First-principles data

| crystal | space group | case | functional | remark | result |
|---|---|---|---|---|---|
| wurtzite GaN | P63mc | iron–beryllium complex (Fe_Ga–Be_i), charge +2, spin 5/2, about Cs symmetry, nucleus: Fe with 4 N at 1.95 to 2.10 Å, part of the defect and with the most spin | HSE06 | transition-metal guests' couplings missed their lab check; the orbital term is left out, and may be large | isotropic ⁵⁷Fe hyperfine coupling a -14.8 MHz; axial ⁵⁷Fe hyperfine coupling b (A∥ = a + 2b) -0.16 MHz |
| zinc-blende GaAs | F-43m | C on As's site next to Ga on As's site, charge 0, spin 1/2, about Cs symmetry, nucleus: As with 4 Ga at 2.45 to 2.47 Å, 4.02 Å from the atom with the most spin, mean of 2 alike | PBEsol on HSE06 geometries | probably depends on the cell's size; the sign means little, as η is near 1 | quadrupole coupling eQVzz/h of ⁷⁵As 14.2 MHz |
| one scandium atom on an unsupported 1T-phase PtS2 monolayer with one sulfur vacancy on the upper side | - | - | rev-vdW-DF2 on r²SCAN+rVV10 geometries | the same calculation in r2SCAN+rVV10 missed its lab check; at its deepest site the atom has taken the place of one Pt, which it pushed off; a lower state that displaces an atom of the sheet isn't counted | binding energy (at its deepest site, against the free atom, positive if bound) 6.00 eV; energy relative to an adatom on the pristine sheet (at its deepest site) -1.66 eV |
| Al(N(CH3)2)F adsorbed on Al-terminated D023-ZrAl3(110) | - | - | r²SCAN+rVV10//rev-vdW-DF2 | the same calculation in rev-vdW-DF2 missed its lab check | formation energy (against Al(s), CH4(g), NH3(g), HF(g) and H2(g)) -1.38 eV |
| InN(000-1) with adsorbed H | - | reaction Al(CH3)3(g) + H* → Al(CH3)2* + CH4(g) (exchange with a surface group; the molecule's C atom bonds to the surface group's H atom, and the rest of the molecule stays on the surface) at a surface N atom, three out of four top-layer atoms carry H, 1.30 nm² simulation cell | rev-vdW-DF2//r²SCAN+rVV10 | not checked against measurements | activation barrier (from the adsorbed state) 1.39 eV; transition-state energy (relative to the separated reactants) -0.72 eV; reverse barrier (from the adsorbed products) 0.57 eV |
| reaction Rh(cod)(Cp)* + O* → Rh(cyclo[CCHCHCHCH])(cod)* + OH* on Rh(211) precovered with 7.9 O per nm² | - | 1.78 nm² cell, cod: 1,5-cyclooctadiene | harmonic transition-state theory on RPBE//rev-vdW-DF2 | the surface itself rearranges; the layer rearranges into a higher form than its reference, and a lower one may exist; an adsorbate's ring lies on the surface, and has nearly left its metal; may be too fast, as any rise to the separated fragments isn't counted | log10 of the forward rate constant in s⁻¹ (200 °C, per site at unit coverages) 9.1; log10 of the forward rate constant in s⁻¹ (300 °C, per site at unit coverages) 9.8; log10 of the forward rate constant in s⁻¹ (400 °C, per site at unit coverages) 10.3 |
| pristine (0001) facet of α-phase Al2O3 | - | surface Al atom (bonded to 3 O, and to Cl of the adsorbate; 0.3 Å above the adsorbate-free surface's top heavy atom; one of 3 alike) beside intact adsorbed InCl3, at a coverage of 0.73/nm² | r²SCAN ΔSCF on r²SCAN+rVV10 geometries | its lab check passed, but had no case like this | core-level Al 2p3/2 binding-energy shift (relative to the substrate's own line) 0.39 eV; initial-state part of the Al 2p3/2 shift (relative to the substrate's own line) 0.12 eV; final-state (screening) part of the Al 2p3/2 shift (relative to the substrate's own line) 0.27 eV |
| orthorhombic Ni2Si | Pnma | magnesium dopant on a silicon site (Mg_Si), chemical potentials bounded by the elemental phases or spontaneous vacancy formation, competing compounds not considered | r2SCAN | not checked against measurements | solution energy (Ni-rich, Mg from bulk Mg) -0.43 eV; solution energy (Si-rich, Mg from bulk Mg) 1.15 eV |